Calculated properties

r2SCAN shifted to the HSE06 gap run on LiTl2Rh3F12 (No. 166) finished: refractive index n (λ → ∞) = 1.79, ε_inf = 3.22, index of refraction n for 589 nm light = 1.84, Δn(λ → ∞) = 0.044, birefringence at a wavelength of 589 nm = 0.072, Abbe number V_d = 20
DFT (r2SCAN) run on Pd6SnSbTe (No. 107) finished: colour parameter L* = 84, a* = 1, b* coordinate in CIELAB colour space = 4, C* = 4
DFT (r2SCAN) run on CaLa12In3 (No. 123) finished: electron occupation of the 5p subshell per indium atom = 2.1, In 5p-band center vs. E_F (occupied states) = -1.20 eV
DFT (r2SCAN) run on Sr2Au6GaSn (No. 59) finished: mean atomic volume = 23.9 Å³ per atom
r2SCAN+rVV10 shifted to the HSE06 gap run on AgBiP2S6 (P-1) finished: refractive index n (λ → ∞) = 2.77, ε_inf = 7.68, index of refraction n for 589 nm light = 3.04, Δn(λ → ∞) = 0.156, birefringence at a wavelength of 589 nm = 0.198, direct absorption edge (α = 1 μm⁻¹) = 2.55 eV
DFT (r2SCAN) run on VCr3Al2C2 (P3m1) finished: mean Bader charge on vanadium atoms = 0.99 e, mean Bader charge on chromium atoms = 0.62 e, mean Bader charge on aluminum atoms = 0.15 e, mean Bader charge on carbon atoms = -1.58 e
DFT (r2SCAN) run on Y6Mg2C (No. 12) finished: volume-normalised absorption cross-section of a small spherical particle in water over 400–700 nm = 22 μm²/μm³, volume-normalised absorption cross-section of a small spherical particle in water over 700–1350 nm = 6.7 μm²/μm³
r2SCAN+rVV10 run on Cs6UO6 (No. 148) finished: VB1–VB2 splitting = 0.00 eV
r2SCAN+rVV10 shifted to the HSE06 gap run on PuCl4 (No. 13) finished: index of refraction at 9° to the a-axis for a wavelength of 589 nm = 1.89, real part of the refractive index for E ∥ b at 589 nm = 2.05, refractive index approximately perpendicular to (001) at a wavelength of 589 nm = 2.13
DFT (r2SCAN) run on Cu4Au5Zn4 (I4/m) (remark: metallic, and in good metals electrons carry most of the heat) finished: bulk modulus divided by modulus of rigidity = 4.40, longitudinal sound velocity = 3.67 km s⁻¹, transverse wave speed c_T = 1.53 km s⁻¹, v_m = 1.73 km s⁻¹, Debye characteristic temperature = 211 K, minimum phonon thermal conductivity = 0.62 W/(m K)
DFT (r2SCAN) run on SrLa5N6 (No. 12) finished: C44 = 25.6 GPa, C55 = 35.5 GPa, C66 = 49.1 GPa, C15 = 27.7 GPa, C25 = -22.3 GPa, C35 = 2.2 GPa
DFT (r2SCAN) run on LaIrSn2 (Immm) finished: G = 39.9 GPa, Young's modulus = 106 GPa, Poisson ratio = 0.32, calculated density = 9.63 g cm⁻³, bulk modulus = 100 GPa, elastic anisotropy (universal index) = 1.1
DFT (r2SCAN) run on PrAlSi2 (No. 164) finished: unscreened Drude plasma frequency ħω_p = 3.83 eV, lowest bare plasma energy over all polarisations = 1.87 eV, lowest plasmon energy = 14.92 eV, absorptance averaged over the solar spectrum in the opaque limit = 46 %, luminous transmittance of a 10 nm thick film = 23 %, hyperbolic bandwidth = 0.46 eV
r2SCAN+rVV10 run on CrMoTe4 (P1) finished: d ln M/d ln V = 1.00, bulk modulus = 29.8 GPa
DFT (r2SCAN) run on Sr2Pt3Ga4Sn (No. 115) finished: electron occupation of the 5d subshell per platinum atom = 9.1, Pt 5d-band center vs. E_F (occupied states) = -3.40 eV, electron occupation of the 4s subshell per gallium atom = 1.3, Ga 4s-band center vs. E_F (occupied states) = -6.57 eV, electron occupation of the 4p subshell per gallium atom = 2.3, Ga 4p-band center vs. E_F (occupied states) = -3.25 eV
hybrid DFT (HSE06) run on C18H18O (No. 4) finished: calculated lowest direct bandgap = 3.57 eV, calculated E_g^SOC = 3.49 eV
DFT (r2SCAN) run on AgAu3Al2 (C2/m) finished: E_f = -0.23 eV atom⁻¹
r2SCAN+rVV10 run on Y4Sb3Te (No. 47) finished: Y 4d partial density of states at the Fermi level per eV per Y atom = 0.40, Sb 5s partial density of states at the Fermi level per eV per Sb atom = 0.002, Sb 5p partial density of states at the Fermi level per eV per Sb atom = 0.071, Te 5s partial density of states at the Fermi level per eV per Te atom = 0.002, Te 5p partial density of states at the Fermi level per eV per Te atom = 0.053
DFT (r2SCAN) run on Sr3Al2ZrO9 (No. 164) finished: E_f = -3.08 eV atom⁻¹
DFT (r2SCAN) run on Mg3Cu5 (No. 65) finished: calculated bandgap energy = 0.00 eV
DFT (r2SCAN) run on CoRuGaGe (No. 216), 99Ru Mössbauer effect finished: Ru isomer shift δ (vs. Ru metal) = -0.51 mm/s, signed quadrupole coupling constant (QCC) of Ru = 0.05 mm/s, principal component of the electric field gradient at the ruthenium site = 0.65 ×10²¹ V/m², Ru-site field-gradient asymmetry parameter = 0.00
DFT (r2SCAN) run on Ca3AgAl3 (No. 12) finished: real part of the dielectric function at 633 nm = -7.7, imaginary part of the relative permittivity at 633 nm = 14
DFT (r2SCAN) run on BaMg2Sn4 (No. 71) finished: mean atomic volume = 30.1 Å³ per atom
DFT (r2SCAN) run on MnPd3Cu3 (P63/m) finished: Mn 3d partial density of states at the Fermi level per eV per Mn atom = 0.22, Pd 4d partial density of states at the Fermi level per eV per Pd atom = 0.22, Cu 3d partial density of states at the Fermi level per eV per Cu atom = 0.088
DFT (r2SCAN) run on hexagonal GdCl3 finished: average Bader volume of Gd = 15.7 Å^3, average Bader volume of Cl = 26.3 Å^3
r2SCAN+rVV10 run on CaAgSb (No. 194) finished: DOS(E_F) = 0.021 per eV per atom
DFT (r2SCAN) run on Mg2PtSn2 (No. 12) finished: C46 = -2.1 GPa
hybrid DFT (HSE06) run on LiSiH6I (No. 1) finished: calculated lowest direct bandgap = 5.88 eV, calculated E_g^SOC = 5.55 eV, calculated direct gap E_g,dir with spin-orbit coupling included = 5.74 eV
DFT (r2SCAN) run on Ta2BS (No. 194) finished: E_f = -0.95 eV atom⁻¹
r2SCAN+rVV10 run on Sr2GeTe4 (P21/m) finished: VB1–VB2 splitting = 0.43 eV
DFT (r2SCAN) run on Pu3CSb (No. 221) finished: colour parameter L* = 72, a* = 1, b* coordinate in CIELAB colour space = 8, C* = 8
r2SCAN+rVV10 run on VSe4 (C2/c) finished: C44 = 5.6 GPa, C55 = 21.6 GPa, C66 = 7.4 GPa, C15 = 25.4 GPa, C25 = 0.1 GPa, C35 = 5.6 GPa